Simulation summary

When Zn3Co6Si2Ge (Cmmm) (-1% biaxial strain in the (001) plane) is calculated with r2SCAN, the distance from Co to its farthest first-shell neighbor is 2.758 Å and the strain along the (001) plane normal is 1.891 %.
When nickel monosilicide (Pmmn) is calculated with PBEsol+DMFT, the maximum long-time d-shell magnetic moment in the paramagnetic phase is 0.030 μB, the largest instantaneous d-electron local moment is 0.967 μB and the mass enhancement factor is 1.112.
When HfZr4S10 (C2/m) is calculated with evGW0@PBEsol, the calculated bandgap is 1.87 eV.
We ran HISS on Ga3InCo2Fe (C2/m) and found that its calculated bandgap is 0.00 eV.
We ran MACE-MPA-0 (machine-learned potential) on Hf2CN4 (P-3m1) and found that its E_f is -1.18 eV atom⁻¹.
We ran PBEsol on KHI2 (I4/mcm) (+1.5% biaxial strain in the (001) plane) and found that its lowest zone-center optical phonon frequency (negative if imaginary) is 26.80 1/cm, its mean electronic dielectric constant ε_∞ is 3.610, its zero-frequency electronic refractive index (directional average) is 1.900 and its Δn (n_e − n_o) is -0.294.
We ran HISS on Cd3Zn3S2Te4 (P3m1) and found that its calculated lowest direct bandgap is 1.259 eV.
We ran PBEsol on In3Ga2As2Sb3 (R3m) and found that its volume is 29.6 A^3/atom.
When GaInCu2Se4 (I-4) is calculated with LDA, the calculated bandgap is 0.00 eV.
When SnZn3Se4 (I-42m) is calculated with PBEsol (remark: doubtful: the cell is unstable against strain in DFT), the stiffness matrix element C11 is 67.95 GPa, the stiffness matrix element C12 is 48.21 GPa, the stiffness matrix element C13 is 47.53 GPa, the stiffness matrix element C33 is 62.48 GPa and the stiffness matrix element C44 is -25.75 GPa.
We ran PBEsol on Hf3TiCN3 (P4/mmm) and found that its K_0 is 272 GPa.
We ran evGW0@r2SCAN on Ca3In3S3I2Cl (Cm) and found that its calculated bandgap is 3.15 eV.
We ran WC on NbBaP2O8 (C2/m) and found that its E_f is -2.59 eV atom⁻¹.
When ZrPd3Si2 (P6/mmm) is calculated with r2SCAN, the lowest zone-center optical phonon frequency (negative if imaginary) is -44.71 1/cm.
We ran optB86b-vdW on La2Y2TeSe3At4 (Cm) and found that its calculated bandgap is 1.79 eV.
We ran EAM (force field) on Pd2Au3Ni3 (C222) and found that its transverse wave speed c_T in a polycrystalline solid is 1.618 km s⁻¹ and its Debye temperature derived from elastic moduli is 224.0 K.
We ran optPBE-vdW on Sr2CN2F2 (P-3m1) (+1% uniaxial strain along [1-100]) and found that its E_strained − E_unstrained is 0.279 meV per atom and its uniaxial stress σ (positive in tension) is 0.658 GPa.
When Ba2STe (R3m) is calculated with r2SCAN, the calculated lowest direct bandgap is 2.280 eV.
We ran Hartree-Fock on Sn2PbSe2Te (P3m1) (remark: doubtful: the cell may not be fully relaxed) and found that its calculated lowest direct bandgap is 4.189 eV.
When Rb2KP (Fm-3m) is calculated with MN15, the calculated bandgap is 1.88 eV.
When TiZrCl6 (Fm-3m) is calculated with PBEsol (remark: not the ground state), the volume is 28.9 A^3/atom.
When Y4Ti4Ga3Ge (I4mm) (on the lattice of Y4Ti4Si3Ge) is calculated with LDA, the D(E) averaged from about 0.4 eV below to about 0.4 eV above E_F is 1.270 states/eV per atom.
When Al2Ir3Fe (P-3m1) is calculated with r2SCAN, the D(E) averaged from about 0.4 eV below to about 0.4 eV above E_F is 0.408 states/eV per atom, the spin polarization near the Fermi level is -43.96 %, the Γ-point frequency of the computational cell's topmost phonon branch is 403.9 1/cm and the largest local magnetic moment (spin contribution) is 3.389 μB.
When Zn7Zr (Fm-3m) is calculated with r2SCAN, the volume is 15.9 A^3/atom.
When Ta2ZrHfGe2 (I4mm) is calculated with MACE-MPA-0 (machine-learned potential), the Voigt–Reuss–Hill shear modulus is 63.37 GPa, the Young's modulus (Voigt–Reuss–Hill average) is 167.5 GPa, the stiffness matrix element C11 is 200.6 GPa, the stiffness matrix element C12 is 172.5 GPa, the stiffness matrix element C13 is 98.77 GPa and the stiffness matrix element C33 is 264.5 GPa.
When Al4PAsSb2 (Pmm2) is calculated with SevenNet-l3i5 (machine-learned potential) (remark: without LO-TO splitting), the highest-frequency Γ mode without LO–TO splitting is 369 1/cm.
We ran vdW-DF-C09 on Al2NiLa (Cmcm) and found that its E_f is -0.55 eV atom⁻¹.
When W2TaS4 (C2/m) (on the lattice of VW2S4) is calculated with optB88-vdW, the D(E) averaged from about 0.2 eV below to about 0.2 eV above E_F is 0.562 states/eV per atom.
We ran PET-OMAD-S (machine-learned potential) on Zn2RuLu (I4/mmm) (remark: without LO-TO splitting) and found that its highest-frequency Γ mode without LO–TO splitting is 207 1/cm.
When Cs2CdZnP2 (P-6m2) is calculated with TASK, the calculated bandgap is 1.13 eV.
When NbRuIrCo (Pmmm) (-0.8% biaxial strain in the (001) plane) is calculated with HSE06, the D(E) averaged from about 0.2 eV below to about 0.2 eV above E_F is 0.463 states/eV per atom, the Fermi-surface average of v_F is 6.007 10⁵ m/s, the E_strained − E_unstrained is 2.921 meV per atom and the avg. in-plane stress (+ = tension) is -4.316 GPa.
We ran PET-OMat-S (machine-learned potential) on SnAuHf4N2 (P-6m2) and found that its stiffness matrix element C44 is 80.44 GPa, its Poisson's ratio (Voigt–Reuss–Hill average) is 0.305, its aggregate compressional wave velocity V_P is 4.339 km s⁻¹, its transverse wave speed c_T in a polycrystalline solid is 2.298 km s⁻¹ and its Debye temperature derived from elastic moduli is 300.9 K.